Computed values

## monoclinic HfO2 (P21/c), Ca substitutional on Hf neighboring a N substitutional on O, charge 0, spin 1/2, on the O site with 3 Hf at a mean 2.08 Å, about C1 symmetry, nucleus: O with 3 Hf at 2.05 to 2.12 Å, 2.53 Å from the atom with the most spin
HSE06 hybrid DFT results
oxygen-17 hyperfine interaction tensor eigenvalue closest to zero: -2.06 MHz
principal component of A(¹⁷O) with the second-largest magnitude: -2.32 MHz
principal component of A(¹⁷O) with the largest absolute value: -17.8 MHz
core-polarization contribution to the ¹⁷O isotropic hyperfine coupling constant: 3.99 MHz

## AlTiN2 (I41/amd), C bound to the N vacancy, V_N-trapped C, 3 Al/3 Ti coordination, V_N formation counted, C delivered by CH4 with H2 evolved, pure N reference
r²SCAN+rVV10 on rescaled r²SCAN geometries results
remark: not checked against measurements
solution energy E_sol excluding zero-point energy: 3.46 eV
impurity solution energy after r2SCAN zero-point correction: 2.92 eV

## amorphous In-Ga-Zn oxide (In:Ga:Zn = 1:4:1), Ga atom (neighbours O at 1.88, 1.90, 1.94 and 2.34 Å; nearest metal Zn at 2.84 Å; 1.65 Å from the defect) with the most spin in its sphere at an O vacancy (charge +1; the missing O was bonded to 2 Ga and 1 Zn; nearest metals Ga at 1.7 Å, Zn at 1.7 Å, Ga at 2.9 Å, Ga at 3.1 Å and Ga at 3.3 Å)
LAK on r²SCAN geometries results
remark: a learned potential made the glass; this form is never the stable one in HSE06
atomic s spin population ρ_s in the PAW sphere: 0.124 electrons
p-projected spin density integrated over the atomic PAW sphere: 0.089 electrons
d contribution to the atomic spin moment inside the PAW sphere: 0.003 electrons

## interstitial C in the subsurface region of the Ni-terminated δ-Ni2Si (100) surface, b < a < c setting, C coverage 1.9 nm⁻², lowest-energy site 2.15–4.3 Å deep
RPBE on rescaled rev-vdW-DF2 geometries results
remark: the same calculation in rev-vdW-DF2 missed its lab check on pure metals; the clean slab may be magnetic
C absorption energy relative to CH4(g) − 2 H2(g) (negative if exothermic): 4.07 eV

## 4H-SiC, Pt substitutional on Si, 4H polytype, charge -1, spin 3/2, on the hexagonal site of Si, about C3v symmetry, nucleus: Si with 4 C at 1.84 to 1.90 Å, 3.11 Å from the atom with the most spin, mean of 3 alike
PBEsol on HSE06 geometries results
site spin magnetisation (Voronoi-cell integration): 0.025 electrons

## amorphous InZnO_x (In/Zn = 1/5), Zn atom (bonded to 5 O at 1.95 to 2.33 Å), non-defective cell, melt-quench realization 6
LAK on r²SCAN geometries results
remark: such values missed their lab check; a learned potential made the glass
⁶⁷Zn NMR quadrupolar coupling parameter C_Q: -16.1 MHz

## gaseous ZnMe(OtBu), name: (tert-butoxo)(methyl)zinc
binary-encounter-Bethe (BEB) theory on Hartree-Fock orbitals with an ωB97M-V threshold results
remark: this method missed its lab check
peak total electron-impact ionisation cross-section: 17.7 Å²

## BN, primary B recoil, hexagonal BN structure, atom with 3 N neighbours, 192 atoms at 0 K, lattice from r2SCAN+rVV10, recoil direction [0.82 0.18 -1 0.92] (69° from a bond), passing 0.7 Å from the B atom 4.3 Å along the path, one run with a 35.7 eV recoil
r²SCAN molecular dynamics results
time of maximum potential energy: 35.1 fs
recoil atom displacement at peak potential energy: 4.15 Å
shortest B-B interatomic distance in the supercell during the trajectory: 1.24 Å
minimum B–N distance reached in the cell: 1.14 Å
shortest N-N interatomic distance in the supercell during the trajectory: 2.08 Å

## Ru (Fm-3m), sheared along [1-10] on (111), cell otherwise free to relax
RPBE results
remark: the same calculation in r2SCAN missed its lab check; in r2SCAN an instability sets in before the peak
ideal shear strength (first maximum of the true stress): 23.8 GPa

## Ti(N(CH3)2)2Cl2 adsorbed on Al-terminated Al3Ti(110) precovered with 17.1 Al per nm², periodic surface cell of 1.4 square nanometres
rev-vdW-DF2 results
net adsorbate charge (Bader partitioning of the electron density): -0.85 e
Δφ on adsorption: -0.72 eV
highest harmonic wavenumber of the adsorbate: 3031 cm⁻¹

## HF attack on SiH3-Cl with Si–Cl cleavage in water, 3 extra explicit H2O, [etchant] = 1 M, associative pathway
LC-ωPBE-D3(BJ)/SMD//B3LYP-D4 results
remark: this method missed its lab check; no saddle was found, so a constrained structure stands in for it
free energy of the second transition state (Si–Cl bond breaking) relative to the isolated reactants at 25 °C: 17.7 kJ mol⁻¹

## aqueous acid attack by H3O⁺ on cluster-modeled SnO2 (Sn(OH)3-OSn(OH)3) with hydrolytic Sn-O bond rupture, 1 M etchant, +6 explicit H2O, hydrolytic cleavage
B3LYP-D4/C-PCM results
remark: this method missed its lab check; the metal has fewer neighbors than in many solids, so may react far more easily than its film; the metal may hold too few waters; ωB97M-V's barriers on metals are below measured ones; forms with a further bridge, which can be much lower, were left out
free energy difference at 25 °C between the two points that fix the ωB97M-V barrier (upper minus lower): 55.2 kJ mol⁻¹